Simulation summary

Within LDA, a thin film exposing the (100) face of niobium trialuminide (roughly 8 Å in thickness, outermost Al sites occupied by Ni) is found to have a computed bandgap of 0.0 eV.
Within PBEsol, a hafnium zirconate(001) slab (#14) (8.0 Å thick film) is found to have a computed bandgap of 3.4 eV.
Within PBE+D3(BJ), a sheet of Ga6SeS5 (Cm) (1 layer) is found to have a computed bandgap of 2.3 eV.
rutile tungsten(IV) oxide (#136) was studied in PBEsol, where its computed bandgap equals 0.0 eV.